Computed values

formula; symmetry; method; bulk modulus [GPa]
Cd₂BeSe₃; Cmc2₁; r²SCAN+rVV10; 62